Formula & Space group & Functional & Average volume per atom [Å³ per atom] \\
\hline
CaB2C4 & Ama2 & r2SCAN & 11 \\
Zr$_2$H$_3$Se & P6$_3$/mmc & r2SCAN & 11 \\
LiCuAsP3 & Pc & r²SCAN+rVV10 & 17 \\
Ba$_2$SiSb$_4$ & P-1 & r2SCAN & 35 \\